alpha-SnO in P4/nmm, interstitial Au, in the growth that favours it most, with chemical potentials relative to the elements of -0.32 eV for Au / r2SCAN+rVV10 with HSE06 band edges (remark: an unsure finite-size correction; a lower state may be missing; the defect may not keep this charge in a larger cell; not checked against measurements) / formation energy at the VBM for charge state +2 2.68 eV
Zr(NMe2)4 adsorbed on bare β-Ga2O3(010), coverage 0.73 per nm², intact / RPBE-D3//r2SCAN+rVV10 (remark: not checked against measurements; partly dissociated, with a bond stretched by over 18%; the surface is metastable, as it has a lower form; a bond of the surface opens) / E_ad (negative values indicate attraction to the surface) -4.55 eV
AsH2(SH)⁻(g) → AsH(SH)(g) + H⁻(g) / ωB97M-V//ωB97X-D3(BJ) (remark: not checked against measurements) / dissociation energy (T = 0 K) 2.39 eV
gaseous Si2HCl5, name: pentachlorodisilane / ωB97M-V//ωB97X-D3(BJ) / weight of Si-centered 3p orbitals in the relaxed anion's excess-electron orbital 38 % / weight of Cl-centered 3p orbitals in the relaxed anion's excess-electron orbital 26 % / weight of Si-centered 3s orbitals in the relaxed anion's excess-electron orbital 25 % / excess-electron orbital weight outside the occupied free-atom shells (relaxed anion) 8 % / √⟨r²⟩ of the excess-electron orbital at the anion's equilibrium structure 2.3 Å